Simulation summary

- monoclinic Ti$_8$ON$_3$ in C2/m, no. 12: DFT-r2SCAN shear modulus G 83 GPa, Young's modulus (Y) 218 GPa